We ran hybrid DFT (HSE06) on InGaAl₂N₄ in Amm2 and found that its calculated E_gap is 2.90 eV.
When BaCa₂SrTaNbO₉ in P3m1 is calculated with DFT (PBEsol), the calculated E_gap is 3.25 eV.